Compound	Space group	Functional	Mean spins with what they induce (Cr) [μB]
TlCrSnS4	Pm	r2SCAN+rVV10	3